DFT results

Crystal  Symmetry  Theory  Photon energy hν at the 1 per micron onset of direct absorption [eV]  Theoretical absorption onset relative to the band gap [eV]  Photon energy hν at the 10 per micron onset of direct absorption [eV]  Direct absorption coefficient at 589 nm [per μm]  Ideal PCE at 0.5 μm absorber thickness (direct transitions only) [%]
triclinic C16H18Br2N2NiO2S4  No. 2  r2SCAN+rVV10 shifted to the HSE06 gap  3.67  0.73  4.31  0.00  1.2
tetragonal La2CoTi3O10  No. 119  r2SCAN+U shifted to the HSE06 gap  3.97  0.75  4.56  0.00  0.2
tetragonal K2PtCl6 (potassium chloroplatinate)  No. 87  r2SCAN+rVV10 shifted to the HSE06 gap  3.51  0.43  4.02  0.00  1.5
Ca2AgNi2V3O12  I41/acd  r2SCAN+U shifted to the HSE06 gap  3.64  0.08  4.23  0.00  0.8
KLi2PbF8  P-1  r2SCAN shifted to the HSE06 gap  4.35  0.10  5.34  0.00  0.0
monoclinic Na2Li2ZnTeO6  No. 5  r2SCAN shifted to the HSE06 gap  5.34  0.90  5.73  0.00  0.0
tetragonal ScIn(AsO4)2  No. 119  r2SCAN shifted to the HSE06 gap  5.41  0.55  6.04  0.00  0.0
orthorhombic AlOF (aluminium oxyfluoride)  No. 59  r2SCAN+rVV10 shifted to the HSE06 gap  7.82  0.10  9.39  0.00  0.0
MgFe2O(PO4)2  Pnma  r2SCAN+U shifted to the HSE06 gap  3.36  0.07  3.67  0.00  1.9
tetragonal UCl4F  No. 87  r2SCAN+rVV10 shifted to the HSE06 gap  4.58  0.95  4.85  0.00  0.1
trigonal RbLaCdCl6  No. 163  r2SCAN+rVV10 shifted to the HSE06 gap  5.80  0.07  6.09  0.00  0.0
rhombohedral Tl2PbHgCl6  No. 146  r2SCAN+rVV10 shifted to the HSE06 gap  3.39  0.63  3.39  0.00  1.4
trigonal BaInCrF6  No. 156  r2SCAN+U shifted to the HSE06 gap  4.10  0.08  5.23  0.00  0.0
orthorhombic Na5CrBr8  No. 65  r2SCAN+U+rVV10 shifted to the HSE06 gap  3.45  0.13  3.54  0.00  1.5
monoclinic K3HSe2O8 (tripotassium hydrogen diselenate)  No. 15  r2SCAN shifted to the HSE06 gap  6.54  0.62  7.12  0.00  0.0
monoclinic C12H16Br2N4NiO4  No. 14  r2SCAN+rVV10 shifted to the HSE06 gap  4.54  0.60  5.10  0.00  0.0
orthorhombic KVO2(IO3)2·H2O  No. 19  r2SCAN shifted to the HSE06 gap  4.57  0.08  4.63  0.00  0.0
Ca2GdBiO6  R3  r2SCAN shifted to the HSE06 gap  3.80  0.21  4.04  0.00  0.2
monoclinic Cs2GeS3  No. 12  r2SCAN+rVV10 shifted to the HSE06 gap  3.84  0.29  4.33  0.00  0.3
trigonal NaPbScF6  No. 163  r2SCAN shifted to the HSE06 gap  6.70  0.03  7.08  0.00  0.0
C34H31NO2  P1  r2SCAN+rVV10 shifted to the HSE06 gap  4.93  0.02  5.19  0.00  0.0
Ba2LaBiO6  C2/m  r2SCAN shifted to the HSE06 gap  4.01  0.51  4.31  0.00  0.0
triclinic C14H16CuN8O10  No. 2  r2SCAN+rVV10 shifted to the HSE06 gap  4.72  1.03  4.81  0.00  0.0
C14H14BrN  P-1  r2SCAN+rVV10 shifted to the HSE06 gap  4.46  0.06  4.77  0.00  0.0